Calculated properties

With OFR2, we obtain for V₂WSi₆ in C222 a DOS within ~0.2 eV of EF of 0.442 states/eV per atom.
Measurements on unstrained MnNi (L1_0, P4/mmm) find a band gap of 0 eV (a metal, no gap). With DFT-LDA, we obtain for MnNi in Pmma (constrained to the MnPt lattice) a computed bandgap energy of 0.00 eV.
Experimentally, Si0.7Ge0.3 (alloy, amorphous) has an optical gap of 1.5 eV (film, hydrogenated (a-SiGe:H), Tauc plot). With HSE06 hybrid DFT, we obtain for Ge₃Si₇ in Imm2 (+1% axial strain in the [010] direction) a computed bandgap energy of 0.94 eV.
Calculations on W₅Ru₃ in Cmmm with SCAN yield a heat of formation of 0.08 eV atom⁻¹.
With optB88-vdW, we obtain for Sr₂MgIn₃ in Cm (remark: doubtful: it includes the strain energy of another functional's geometry) a heat of formation of -0.50 eV atom⁻¹.
Calculations on Hg₄Si₃GeTe₄ in P3m1 with r²SCAN+rVV10 yield a theoretical density of 7.990 g/cm3, an avg. NN distance rNN of 2.783 angstrom, a unit-cell edge length a of 8.063 angstrom, a mean interatomic distance between germanium and its 6 nearest neighbouring atoms of 2.868 angstrom and a mean interatomic distance between silicon and its 6 nearest neighbouring atoms of 2.796 angstrom.
With r2SCAN meta-GGA, we obtain for Sn₃GeO₈ in P-4m2 (ε_biax = +2% in the (110) plane) a frequency of the lowest Γ-point optical mode (negative values denote imaginary frequencies) of 57.21 cm-1, an ε∞ (isotropic average) of 3.877 and a directionally averaged long-wavelength refractive index of 1.969.
Calculations on HfAuMg₂ in F-43m with HSE06 hybrid DFT (remark: without LO-TO splitting) yield an ω_max(Γ) of 289 cm-1.